| Crystal | System | Theory | Remark | Result |
|---|---|---|---|---|
| an extra P atom in amorphous WN | relaxed from the largest voids, mean over sites | r²SCAN | this method missed its lab check; a learned potential made the glass; the glass settled further at some sites; some hops don't start from their lowest state; other atoms move most in some hops; single hops understate the barrier to diffusion | barrier of the easiest single hop 1.48 eV; solution energy at the easiest hop's saddle (against bulk P) 2.17 eV |
| chlorine-covered silicon (001)-2×1 surface with a single subsurface carbon atom immediately under the reacting site | reaction SiCl2(g) + Cl* → SiCl3* (insertion in a surface bond) at a surface Si atom, surface supercell of 2.36 nm² | HSE06-D3(BJ)//r2SCAN+rVV10 | not checked against measurements | activation barrier (from the adsorbed state) 0.26 eV; transition-state energy (relative to the separated reactants) -0.15 eV; reverse barrier 1.29 eV; overall barrier (largest rise from any state to a later one) 0.26 eV |